Calculated properties

the hcp Ru(0001) / Pnma Rh2Si(010) junction, listed from the bottom up, matched at 12:2 surface cells, strained by up to 2.4%, each crystal's close-packed rows turned from the last one's by 3° by r²SCAN (remark: an idealized interface) -> interlayer spacing (between the lower Ru and the upper Rh2Si) 2.19 Å, shortest Ru-Si distance (between the lower Ru and the upper Rh2Si) 2.46 Å, shortest Ru-Rh distance (between the lower Ru and the upper Rh2Si) 2.54 Å
Ti-terminated rock-salt TiN(111) / bcc Mo(110) junction, from bottom to top, 9:10 cell coincidence, strain no more than 0.7%, close-packed rows aligned by r²SCAN (remark: an idealized interface) -> interlayer spacing (between the lower TiN and the upper Mo) 2.34 Å, shortest N-Mo distance (between the lower TiN and the upper Mo) 3.57 Å, shortest Ti-Mo distance (between the lower TiN and the upper Mo) 2.70 Å